Simulation summary

| formula | symmetry | theory | calculated band gap [eV] |
|---|---|---|---|
| ZrKCsF6 | F-43m | HSE06 | 9.30 |
| VCr3O6 | R-3 | r2SCAN+U | 1.21 |
| BaGaBO3F2 | P6_3/m | r2SCAN | 6.02 |
| NbI3Br | C2/m | HSE06 | 1.41 |